Calculated properties

TiSi₂O₆ in the amorphous state, one CO molecule, at one cell's bottleneck, in a ring of 3 Ti, 4 Si and 7 O atoms, centred 2.13 Å from the nearest atom of the undisturbed glass, closest contact C to O 2.46 Å / rev-vdW-DF2 on r2SCAN+rVV10 geometries (remark: not checked against measurements; a learned potential made the glass; counted from a lower form of the glass) / barrier to diffusion (highest point of the easiest path through the glass, relative to the lowest site) 1.60 eV